Simulation summary

clean Al(110) surface after addition of 4.4 Cl/nm², recoil ejection of AlCl from the surface, kick along the outward normal to the group fragment of 1 Al and 1 Cl as a whole with ligands that it shared with its neighbours, which has 7 Al-Al, 1 Al-Cl and 1 Cl-Al bonds to the surface and whose Al lies 2.12 Å below the highest atom, 0.90 nm² cell at 0 K, one trajectory after a recoil of 3.208 eV by r²SCAN molecular dynamics -> force pulling the fragment of 1 Al and 1 Cl back (at 186.82 fs) 0.43 eV/Å, force pulling the fragment of 1 Al and 1 Cl back (at 241.36 fs) 0.16 eV/Å